* m-HfO$_2$, Ta replacing Hf next to Lu replacing Hf, charge +1, spin 1/2, about C1 symmetry, nucleus: O with 2 Hf at 2.14 to 2.16 Å and 1 Lu at 2.33 Å, with the most spin: HSE06 ¹⁷O isotropic hyperfine coupling constant -44.4 MHz, ¹⁷O anisotropic HFCC A$_{aniso}$ (A∥ = A$_{iso}$ + 2A_aniso) -119 MHz, ¹⁷O quadrupole coupling constant -14.4 MHz, quadrupolar asymmetry parameter η$_Q$ 0.27, local spin population from Voronoi analysis 0.805 electrons, l = 0 projected spin population in the atom's PAW sphere 0.011 electrons
* monoclinic ZrO$_2$ (P2$_1$/c), Ge replacing Zr next to Ge replacing Zr, charge +1, spin 1/2, about Ci symmetry, nucleus: O with 1 Ge at 1.85 Å and 2 Zr at 2.26 to 2.73 Å, with the most spin, mean of 2 alike: PBEsol on HSE06 geometries ¹⁷O isotropic hyperfine coupling constant -67.2 MHz, ¹⁷O anisotropic HFCC A$_{aniso}$ (A∥ = A$_{iso}$ + 2A_aniso) -70.0 MHz, ¹⁷O quadrupole coupling constant 6.69 MHz, local spin population from Voronoi analysis 0.451 electrons